Simulation summary

| Compound | System | Functional | Hirshfeld charge of the C atom (in the sixth atomic layer) [e] | Hirshfeld charge of the C atom (in the ninth atomic layer) [e] |
|---|---|---|---|---|
| clean Si(001)-2×1, strained by +1.5% in its plane | neutral C atom on Si's site, 2.44 nm² cell | r2SCAN+rVV10 | -0.26 | -0.25 |